Sr4MgSiTe2Se (P63/mmc), neutral Se monovacancy, μ_Se at the Se-rich limit by r2SCAN+rVV10 → E$_{f}$ 5.22 eV
LiAgGa2O4 (P-3m1), Mg on Ga's site by the study of a defect (r2SCAN, against HSE06's band edges) → formation energy of the defect with the Fermi level at mid-gap, under growth conditions that favour it 0.17 eV
vaterite-type YBO3 (C2/c) by PBEsol ΔSCF → Stokes shift energy of trivalent cerium 0.14 eV
hexagonal Sm$_{3}$BeAlO$_{7}$ (P6$_{3}$) by hybrid DFT (HSE06) (remark: 4f levels left out) → calculated energy band gap 6.38 eV